{"compound": "(2×1) Si(100) with one bromine atom chemisorbed on each atom of the surface dimers", "system": "etch step (*Si)2(*SiBr)SiBr + F2(g) → (*Si)2SiBrF + *SiBrF (F2 breaking the Si-Si dimer bond), 1.18 nm² cell", "method": "r²SCAN+rVV10", "post-reaction outward dipole of the simulation cell minus that of the pre-reaction surface (any gas-phase product excluded) [e Å]": 0.00}
{"compound": "Si₀.₅Ge₀.₅(100) fully covered by OH–Si–Ge–H dimers, with the adsorbates on alternating sides of the row", "system": "etch step (*GeH)(*Si)2Si(OH) + HF(g) + H2O(g) → (*GeH)(*Si)2SiF + H2O(g) + H2O(g) (HF replacing OH, with H2O as the proton's relay), at the Si that starts bonded to O at 1.66, Si at 2.35, Si at 2.36 and Ge at 2.47 Å, whose 1.66 Å bond breaks, 1.22 nm² cell", "method": "r²SCAN+rVV10", "remark": "one random arrangement of the alloy", "post-reaction outward dipole of the simulation cell minus that of the pre-reaction surface (any gas-phase product excluded) [e Å]": -0.19}
{"compound": "a-SiO₂ with a surface fluorine concentration of 4.1 at./nm²", "system": "etch step (*O)2SiF2 + CF4(g) → (*O)SiF3 + *OCF3 (CF4 breaking the Si-O back bond; once the site has reacted with 1 HF), at the Si that starts bonded to F at 1.56, F at 1.57, O at 1.60 and O at 1.60 Å, whose 1.60 Å bond breaks, 1.45 nm² cell", "method": "r²SCAN+rVV10", "remark": "one patch of a glass that a learned potential made; one site of one small amorphous model; the surface is metastable, as it has a lower form", "μ⊥(TS) − μ⊥(initial surface) per cell, positive toward the vacuum [e Å]": 1.16, "change in surface-normal dipole per cell with products adsorbed vs. the pre-reaction surface (outward positive) [e Å]": 0.04}
{"compound": "(111)-oriented germanium in which every top surface atom carries one H atom", "system": "etch step Br2(g) → Br (on a further Ge) + Br (on the site's own Ge), with the surface's Ge-Ge and Ge-Ge (the named bond) parted, and Ge-H formed (the first reaction of Br2 near the Ge-Ge back bond of (*Ge)3GeH), 1.25 nm² cell", "method": "r²SCAN+rVV10", "μ⊥(TS) − μ⊥(initial surface) per cell, positive toward the vacuum [e Å]": -0.85, "Hirshfeld charge of the reacting Ge in the TS [e]": 0.07, "change in surface-normal dipole per cell with products adsorbed vs. the pre-reaction surface (outward positive) [e Å]": -0.33}